transition-state theory on ωB97M-V//PBE0-D3(BJ) predicts that the gas-phase reaction InCl2(NHiPr) → InCl2(NH2) + propene (remark: not checked against measurements; unsure, as CCSD(T) disagrees; spin-contaminated) has a log10(k∞/s⁻¹) at 200 °C of -19.1, a log10(k∞/s⁻¹) at 300 °C of -13.4 and a log10(k∞/s⁻¹) at 400 °C of -9.4.

transition-state theory on ωB97M(2)//PBE0-D3(BJ) gives the gas-phase reaction GaCl2(NMe2) → GaHCl2 + MeN=CH2 (remark: not checked against measurements) a log10(k∞/s⁻¹) at 200 °C of -7.6, a log10(k∞/s⁻¹) at 300 °C of -3.9 and a log10(k∞/s⁻¹) at 400 °C of -1.3.

transition-state theory on PBE0-D3(BJ) predicts that the gas-phase reaction BH2(NEt2) → BH + HNEt2 (remark: not checked against measurements; the saddle lies below the separated products) has a log10(k∞/s⁻¹) at 200 °C of -39.8, a log10(k∞/s⁻¹) at 300 °C of -29.7 and a log10(k∞/s⁻¹) at 400 °C of -22.6.

transition-state theory on r2SCAN-D4//ωB97M-V predicts that the gas-phase reaction Hf(OEt)4 → HfH(OEt)3 + MeCHO (remark: not checked against measurements; the saddle lies below the separated products) has a log10(k∞/s⁻¹) at 200 °C of -9.7, a log10(k∞/s⁻¹) at 300 °C of -5.8 and a log10(k∞/s⁻¹) at 400 °C of -3.0.

transition-state theory on ωB97M-V//PBE0-D3(BJ) predicts that the gas-phase reaction SnH3Ph → SnH2 + C6H6 (remark: not checked against measurements) has a log10(k∞/s⁻¹) at 200 °C of -12.1, a log10(k∞/s⁻¹) at 300 °C of -7.7 and a log10(k∞/s⁻¹) at 400 °C of -4.6.

transition-state theory on ωB97M(2)//PBE0-D3(BJ) predicts that the gas-phase reaction Y(OEt)3 → Y(OH)(OEt)2 + C2H4 (remark: not checked against measurements) has a log10(k∞/s⁻¹) at 200 °C of -17.7, a log10(k∞/s⁻¹) at 300 °C of -12.3 and a log10(k∞/s⁻¹) at 400 °C of -8.4.

transition-state theory on r2SCAN-D4//PBE0-D3(BJ) predicts that the gas-phase reaction TiCl3(NHiPr) → TiHCl3 + HN=CMe2 (remark: not checked against measurements; the saddle lies below the separated products) has a log10(k∞/s⁻¹) at 200 °C of -6.2, a log10(k∞/s⁻¹) at 300 °C of -2.8 and a log10(k∞/s⁻¹) at 400 °C of -0.4.

transition-state theory on r2SCAN-D4//PBE0-D3(BJ) gives the gas-phase reaction WO2(OiPr)2 → WO2H(OiPr) + Me2CO (remark: not checked against measurements; the saddle lies below the separated products) a log10(k∞/s⁻¹) at 200 °C of -6.2, a log10(k∞/s⁻¹) at 300 °C of -2.7 and a log10(k∞/s⁻¹) at 400 °C of -0.3.

transition-state theory on ωB97M(2)//PBE0-D3(BJ) predicts that the gas-phase reaction Ta(NMe2)5 → TaH(NMe2)4 + MeN=CH2 (remark: not checked against measurements; the saddle lies below the separated products) has a log10(k∞/s⁻¹) at 200 °C of -3.7, a log10(k∞/s⁻¹) at 300 °C of -0.7 and a log10(k∞/s⁻¹) at 400 °C of 1.3.

transition-state theory on CCSD(T)//PBE0-D3(BJ) predicts that the gas-phase reaction TiCl3(OMe) → TiHCl3 + HCHO (remark: not checked against measurements; the saddle lies below the separated products) has a log10(k∞/s⁻¹) at 200 °C of -15.8, a log10(k∞/s⁻¹) at 300 °C of -10.6 and a log10(k∞/s⁻¹) at 400 °C of -6.9.

transition-state theory on r2SCAN-D4//PBE0-D3(BJ) gives the gas-phase reaction TeH(NiPr2) → Te + HNiPr2 (remark: not checked against measurements; the products need a change of spin) a log10(k∞/s⁻¹) at 200 °C of -0.4, a log10(k∞/s⁻¹) at 300 °C of 1.9 and a log10(k∞/s⁻¹) at 400 °C of 3.6.

transition-state theory on CCSD(T)//PBE0-D3(BJ) predicts that the gas-phase reaction Hf(vinyl)Cl3 → HfHCl3 + C2H2 (remark: not checked against measurements; the saddle lies below the separated products) has a log10(k∞/s⁻¹) at 200 °C of -6.4, a log10(k∞/s⁻¹) at 300 °C of -3.0 and a log10(k∞/s⁻¹) at 400 °C of -0.5.

transition-state theory on PBE0-D3(BJ) gives the gas-phase reaction AlMe2(NHiPr) → AlMe2(NH2) + propene (remark: not checked against measurements) a log10(k∞/s⁻¹) at 200 °C of -19.4, a log10(k∞/s⁻¹) at 300 °C of -13.7 and a log10(k∞/s⁻¹) at 400 °C of -9.6.

transition-state theory on PBE0-D3(BJ) gives the gas-phase reaction SiPh(OMe)3 → SiHPh(OMe)2 + HCHO (remark: not checked against measurements) a log10(k∞/s⁻¹) at 200 °C of -20.6, a log10(k∞/s⁻¹) at 300 °C of -14.7 and a log10(k∞/s⁻¹) at 400 °C of -10.6.

transition-state theory on PBE0-D3(BJ) predicts that the gas-phase reaction Ta(NtBu)Et3 → Ta(NtBu)HEt2 + C2H4 (remark: not checked against measurements; the saddle lies below the separated products) has a log10(k∞/s⁻¹) at 200 °C of -1.8, a log10(k∞/s⁻¹) at 300 °C of 0.8 and a log10(k∞/s⁻¹) at 400 °C of 2.6.

transition-state theory on r2SCAN-D4//PBE0-D3(BJ) gives the gas-phase reaction GeH3(OEt) → GeH2 + EtOH (remark: not checked against measurements) a log10(k∞/s⁻¹) at 200 °C of -10.4, a log10(k∞/s⁻¹) at 300 °C of -6.2 and a log10(k∞/s⁻¹) at 400 °C of -3.2.

transition-state theory on CCSD(T)//ωB97M-V predicts that the gas-phase reaction PH2Cl → PH + HCl (remark: not checked against measurements; the products need a change of spin) has a log10(k∞/s⁻¹) at 200 °C of -17.6, a log10(k∞/s⁻¹) at 300 °C of -12.0 and a log10(k∞/s⁻¹) at 400 °C of -8.1.

transition-state theory on ωB97M-V//PBE0-D3(BJ) predicts that the gas-phase reaction In(OiPr)3 → In(OH)(OiPr)2 + propene (remark: not checked against measurements) has a log10(k∞/s⁻¹) at 200 °C of -13.7, a log10(k∞/s⁻¹) at 300 °C of -8.7 and a log10(k∞/s⁻¹) at 400 °C of -5.2.

transition-state theory on CCSD(T)//PBE0-D3(BJ) gives the gas-phase reaction Ca(NMe2)2 → CaH(NMe2) + MeN=CH2 (remark: not checked against measurements; the saddle lies below the separated products) a log10(k∞/s⁻¹) at 200 °C of 1.6, a log10(k∞/s⁻¹) at 300 °C of 4.7 and a log10(k∞/s⁻¹) at 400 °C of 6.8.

transition-state theory on r2SCAN-D4//PBE0-D3(BJ) predicts that the gas-phase reaction WO(OiPr)4 → WO(OH)(OiPr)3 + propene (remark: not checked against measurements) has a log10(k∞/s⁻¹) at 200 °C of -9.6, a log10(k∞/s⁻¹) at 300 °C of -5.6 and a log10(k∞/s⁻¹) at 400 °C of -2.7.

transition-state theory on ωB97M-V gives the gas-phase reaction B(iBu)3 → BH(iBu)2 + Me2C=CH2 (remark: not checked against measurements; the saddle lies below the separated products) a log10(k∞/s⁻¹) at 200 °C of -0.1, a log10(k∞/s⁻¹) at 300 °C of 2.2 and a log10(k∞/s⁻¹) at 400 °C of 3.9.

transition-state theory on PBE0-D3(BJ) gives the gas-phase reaction Si(NHtBu)4 → Si(NH2)(NHtBu)3 + Me2C=CH2 (remark: not checked against measurements) a log10(k∞/s⁻¹) at 200 °C of -17.0, a log10(k∞/s⁻¹) at 300 °C of -11.7 and a log10(k∞/s⁻¹) at 400 °C of -8.0.

transition-state theory on ωB97M(2)//PBE0-D3(BJ) predicts that the gas-phase reaction SnH3(OiPr) → SnH2 + iPrOH (remark: not checked against measurements) has a log10(k∞/s⁻¹) at 200 °C of -8.7, a log10(k∞/s⁻¹) at 300 °C of -4.9 and a log10(k∞/s⁻¹) at 400 °C of -2.2.

transition-state theory on ωB97M(2)//PBE0-D3(BJ) gives the gas-phase reaction AsH2(NHtBu) → AsH + tBuNH2 (remark: not checked against measurements; the products need a change of spin) a log10(k∞/s⁻¹) at 200 °C of -7.5, a log10(k∞/s⁻¹) at 300 °C of -3.8 and a log10(k∞/s⁻¹) at 400 °C of -1.3.